Na2CuAs (space group Cmcm, orthorhombic) was studied in DD-r2SCANH with spin-orbit coupling, where its excess of the least direct gap over the band gap by DD-r2SCANH equals 0.12 eV.

ThZrO4 (space group C2/c, monoclinic) (compare: mixture) was studied in PBEsol, where its band gap in PBEsol equals 4.30 eV.

Within r2SCAN+rVV10, Li3BO3 (space group Pnma, orthorhombic) is found to have a calculated least direct gap of 5.26 eV.

Within r2SCAN+U+rVV10, BaVCl3 (space group P21/m, monoclinic) is found to have a density of 3.89 g/cm³ and an energy above competing phases of 318 meV/atom.